First-principles data

Calculations on Ca2Zn2GeSn in P-6m2 with r2SCAN yield a bulk modulus of 51 GPa.